DFT (r2SCAN) run on YB12 [Fm-3m], (100) surface, ending in YB4 over 4 B finished: E_vac − EF = 3.51 eV [experiment: YB12 (Fm-3m): work function 4.6 eV]
DFT (r2SCAN) run on monoclinic GeTe2O6 [P2_1/c], neutral O-site vacancy, 4e (0.27, 0.71, 0.59), O-rich environment finished: E_f (unrelaxed) = 3.62 eV, change in total magnetic moment = 0.0 μ_B